Computed values

| formula | symmetry | theory | result |
|---|---|---|---|
| ScMgZn<sub>3</sub> | Cmcm | DFT-r2SCAN | interband ε<sub>2</sub> at 0.5 eV 86; interband ε<sub>2</sub> at 0.75 eV 49; interband ε<sub>2</sub> at 1 eV 45; interband ε<sub>2</sub> at 1.25 eV 34; interband ε<sub>2</sub> at 1.5 eV 28; interband ε<sub>2</sub> at 2 eV 16 |
| Nb<sub>4</sub>AlGeC<sub>2</sub> | P-6m2 | DFT-r2SCAN | interband ε<sub>2</sub> at 0.5 eV 40; interband ε<sub>2</sub> at 0.75 eV 52; interband ε<sub>2</sub> at 1 eV 34; interband ε<sub>2</sub> at 1.25 eV 24; interband ε<sub>2</sub> at 1.5 eV 29; interband ε<sub>2</sub> at 2 eV 17 |
| BaCa<sub>2</sub>Zn<sub>3</sub> | P4/mmm | DFT-r2SCAN | interband ε<sub>2</sub> at 0.5 eV 78; interband ε<sub>2</sub> at 0.75 eV 43; interband ε<sub>2</sub> at 1 eV 23; interband ε<sub>2</sub> at 1.25 eV 14; interband ε<sub>2</sub> at 1.5 eV 12; interband ε<sub>2</sub> at 2 eV 9.2 |
| Ca2RuCu3Ge4 | P-4m2 | DFT-r2SCAN | interband ε<sub>2</sub> at 3 eV 9.6; interband ε<sub>2</sub> at 5 eV 8.8 |
| Sc<sub>3</sub>Rh<sub>4</sub>Al | R-3m | DFT-r2SCAN | interband ε<sub>2</sub> at 0.5 eV 99; interband ε<sub>2</sub> at 0.75 eV 75; interband ε<sub>2</sub> at 1 eV 57; interband ε<sub>2</sub> at 1.25 eV 25; interband ε<sub>2</sub> at 1.5 eV 19; interband ε<sub>2</sub> at 2 eV 12 |
| La<sub>2</sub>Pd<sub>2</sub>Au | P4/mbm | DFT-r2SCAN | interband ε<sub>2</sub> at 0.5 eV 70; interband ε<sub>2</sub> at 0.75 eV 43; interband ε<sub>2</sub> at 1 eV 31; interband ε<sub>2</sub> at 1.25 eV 21; interband ε<sub>2</sub> at 1.5 eV 17; interband ε<sub>2</sub> at 2 eV 12 |
| Mg<sub>2</sub>Ag<sub>2</sub>Zn<sub>3</sub> | C2/m | DFT-r2SCAN | interband ε<sub>2</sub> at 0.5 eV 63; interband ε<sub>2</sub> at 0.75 eV 60; interband ε<sub>2</sub> at 1 eV 39; interband ε<sub>2</sub> at 1.25 eV 28; interband ε<sub>2</sub> at 1.5 eV 19; interband ε<sub>2</sub> at 2 eV 16 |
| Y<sub>3</sub>Mn<sub>2</sub>N<sub>6</sub> | I4/mmm | DFT-r2SCAN | interband ε<sub>2</sub> at 3 eV 6.8; interband ε<sub>2</sub> at 5 eV 6.5 |
| Rh<sub>2</sub>Se<sub>3</sub> | R-3c | DFT-r2SCAN | interband ε<sub>2</sub> at 0.5 eV 5.2; interband ε<sub>2</sub> at 0.75 eV 6.9; interband ε<sub>2</sub> at 1 eV 22; interband ε<sub>2</sub> at 1.25 eV 26; interband ε<sub>2</sub> at 1.5 eV 24; interband ε<sub>2</sub> at 2 eV 21 |
| Fe5Si | P-3m1 | DFT-r2SCAN | interband ε<sub>2</sub> at 3 eV 14; interband ε<sub>2</sub> at 5 eV 6.4 |
| In<sub>3</sub>Ga<sub>12</sub>Sn | P4/mmm | DFT-r2SCAN | interband ε<sub>2</sub> at 3 eV 6.5; interband ε<sub>2</sub> at 5 eV 1.4 |
| Sr<sub>2</sub>MgAg<sub>3</sub>Sb<sub>4</sub> | P-4m2 | r²SCAN+rVV10 | interband ε<sub>2</sub> at 0.5 eV 1.9; interband ε<sub>2</sub> at 0.75 eV 2.9; interband ε<sub>2</sub> at 1 eV 3.3; interband ε<sub>2</sub> at 1.25 eV 3.1; interband ε<sub>2</sub> at 1.5 eV 3.9; interband ε<sub>2</sub> at 2 eV 7.9 |
| Sr<sub>3</sub>Sc<sub>2</sub>ZrAs<sub>6</sub> | C2/m | r²SCAN+rVV10 | interband ε<sub>2</sub> at 3 eV 5.9; interband ε<sub>2</sub> at 5 eV 9.6 |
| YPd15Sn4 | P4/mmm | DFT-r2SCAN | interband ε<sub>2</sub> at 0.5 eV 41; interband ε<sub>2</sub> at 0.75 eV 51; interband ε<sub>2</sub> at 1 eV 49; interband ε<sub>2</sub> at 1.25 eV 41; interband ε<sub>2</sub> at 1.5 eV 44; interband ε<sub>2</sub> at 2 eV 31 |
| Ca2InNRu | P4/mmm | DFT-r2SCAN | interband ε<sub>2</sub> at 3 eV 5.1; interband ε<sub>2</sub> at 5 eV 5.6 |
| CuCoTe<sub>4</sub> | C2/m | DFT-r2SCAN | interband ε<sub>2</sub> at 0.5 eV 34; interband ε<sub>2</sub> at 0.75 eV 40; interband ε<sub>2</sub> at 1 eV 45; interband ε<sub>2</sub> at 1.25 eV 48; interband ε<sub>2</sub> at 1.5 eV 32; interband ε<sub>2</sub> at 2 eV 22 |
| Ba<sub>3</sub>Cu<sub>2</sub> | P4/mbm | DFT-r2SCAN | interband ε<sub>2</sub> at 0.5 eV 73; interband ε<sub>2</sub> at 0.75 eV 45; interband ε<sub>2</sub> at 1 eV 29; interband ε<sub>2</sub> at 1.25 eV 22; interband ε<sub>2</sub> at 1.5 eV 17; interband ε<sub>2</sub> at 2 eV 11 |
| BaAg<sub>2</sub>In<sub>3</sub> | Cmcm | DFT-r2SCAN | interband ε<sub>2</sub> at 3 eV 12; interband ε<sub>2</sub> at 5 eV 3.5 |
| La12Ni6Bi | Im-3 | DFT-r2SCAN | interband ε<sub>2</sub> at 3 eV 13; interband ε<sub>2</sub> at 5 eV 5.6 |
| La<sub>2</sub>Rh<sub>4</sub>Ge<sub>3</sub>Si | P-4m2 | DFT-r2SCAN | interband ε<sub>2</sub> at 3 eV 11; interband ε<sub>2</sub> at 5 eV 8.4 |
| ScZr<sub>3</sub>Al<sub>2</sub> | Pnma | DFT-r2SCAN | interband ε<sub>2</sub> at 0.5 eV 71; interband ε<sub>2</sub> at 0.75 eV 52; interband ε<sub>2</sub> at 1 eV 40; interband ε<sub>2</sub> at 1.25 eV 33; interband ε<sub>2</sub> at 1.5 eV 30; interband ε<sub>2</sub> at 2 eV 23 |
| Li<sub>2</sub>Hg<sub>2</sub>In | P4/mbm | DFT-r2SCAN | interband ε<sub>2</sub> at 3 eV 7.5; interband ε<sub>2</sub> at 5 eV 2.0 |
| hcp Cu | P63/mmc | DFT-r2SCAN | interband ε<sub>2</sub> at 0.5 eV 0.06; interband ε<sub>2</sub> at 0.75 eV 0.19; interband ε<sub>2</sub> at 1 eV 0.58; interband ε<sub>2</sub> at 1.25 eV 1.3; interband ε<sub>2</sub> at 1.5 eV 3.1; interband ε<sub>2</sub> at 2 eV 13 |
| SrPd<sub>4</sub>As<sub>3</sub> | P4/mmm | DFT-r2SCAN | interband ε<sub>2</sub> at 3 eV 8.9; interband ε<sub>2</sub> at 5 eV 6.1 |